Compound	Case	Theory	Remark	Metastable (−1/−2) level relative to the valence band maximum [eV]
monoclinic hafnium oxide	indium–barium complex (In_Hf–Ba_Hf)	PBE0	the host may rearrange around Ba_Hf–In_Hf(-1)	2.48